DFT results

N$_7$Sc$_4$Y$_3$ (R3m, no. 160), Al substituting for Sc (AlSc) (site 2 of 4), 1 of 12 replaced; DFT-r2SCAN; lattice constant a 3.295 Å; c-axis lattice parameter 56.43 Å; mean dopant-site bond length (CN = 6) 2.226 Å; volume change per atom -1.046 %
ordered AlP$_{0.5}$As$_{0.5}$ (P$\bar{4}$m2, no. 115), Ge substituting for P (GeP), 1 of 8 replaced; DFT-PBE; lattice constant a 3.988 Å; c-axis lattice parameter 5.630 Å; mean dopant-site bond length (CN = 4) 2.469 Å; volume change per atom 1.073 %
BiSb$_3$Te$_6$ (Pm, no. 6); PBE+D3(BJ); lattice constant a 7.455 Å; unit cell dimension b 4.299 Å; c-axis lattice parameter 10.30 Å; theoretical density 6.945 g/cc; average nearest-neighbour interatomic distance 3.030 Å; interaxial angle β in the conventional cell 104.0 deg
As$_3$Ga$_2$In$_2$P (R3m, no. 160); DFT-PBEsol; lattice constant a 4.117 Å; c-axis lattice parameter 40.43 Å
AuCuSnBi (P3m1); DFT-PBE; lattice constant a 4.445 Å; c-axis lattice parameter 5.372 Å; theoretical density 10.62 g/cc; average nearest-neighbour interatomic distance 2.738 Å; minimum distance between any two atoms 2.627 Å
B2 PdCu (Pm-3m); DFT-PBEsol; lattice constant a 2.962 Å; theoretical density 10.87 g/cc; average nearest-neighbour interatomic distance 2.565 Å; minimum distance between any two atoms 2.565 Å; vs measured: a = 2.988 Å (CsCl type)
chalcopyrite CuInSe2 (I-42d); DFT-PBEsol; lattice constant a 5.766 Å; c-axis lattice parameter 11.61 Å; theoretical density 5.790 g/cc; average nearest-neighbour interatomic distance 2.453 Å; minimum distance between any two atoms 2.399 Å; vs measured: a = 5.78, c = 11.6 Å (chalcopyrite, 300 K), density 5.65 g/cm³ (298 K)
InP$_2$S$_7$Tl (C2, no. 5), Ge substituting for P (GeP), doped with 25% germanium; DFT-PBE; lattice constant a 9.157 Å; unit cell dimension b 10.14 Å; c-axis lattice parameter 6.984 Å; mean dopant-site bond length (CN = 4) 2.249 Å; volume change per atom 3.821 %
AlO$_6$Sc$_3$ (R3, no. 146); DFT-PBEsol; lattice constant a 5.185 Å; c-axis lattice parameter 13.78 Å
ordered Hg$_{0.5}$Zn$_{0.5}$Te (R3m, no. 160), Au substituting for Zn (AuZn), 1 of 7 replaced; DFT-r2SCAN; lattice constant a 4.464 Å; c-axis lattice parameter 22.17 Å; mean dopant-site bond length (CN = 4) 2.737 Å; volume change per atom -0.042 %
anatase-type O$_2$Sn, Pd substituting for Sn (PdSn), 1 of 10 replaced; DFT-PBE; lattice constant a 4.054 Å; c-axis lattice parameter 10.26 Å; mean dopant-site bond length (CN = 6) 2.037 Å; volume change per atom -1.195 %
ordered Ga$_{0.5}$Al$_{0.5}$P (R3m, no. 160), As substituting for P (AsP) (next to 1 Al and 3 Ga), +4.5% biaxial strain in the (0001) plane (cubic {111}), 1 in 14 substituted; DFT-PBEsol; lattice constant a 4.031 Å; c-axis lattice parameter 18.58 Å; mean dopant-site bond length (CN = 4) 2.488 Å; volume change per atom 0.410 %
Fe4Pt3Pd (Cmmm); DFT-PBE; lattice constant a 5.446 Å; unit cell dimension b 10.88 Å; c-axis lattice parameter 3.765 Å
ZrSnS2Te2, sheet; DFT-PBEsol; lattice constant a 3.754 Å; unit cell dimension b 6.799 Å; average nearest-neighbour interatomic distance 2.650 Å; thickness d from the bottommost to the topmost atom 3.295 Å; average distance from Te to its 3 nearest neighbors 2.944 Å
ordered PtGe$_{0.375}$Si$_{0.625}$ (Pm, no. 6); DFT-r2SCAN; lattice constant a 5.664 Å; unit cell dimension b 7.301 Å; c-axis lattice parameter 6.036 Å
PbSn4Te5 (I4/mmm); DFT-PBE; lattice constant a 4.549 Å; c-axis lattice parameter 32.18 Å; theoretical density 6.584 g/cc; average nearest-neighbour interatomic distance 3.190 Å; minimum distance between any two atoms 3.176 Å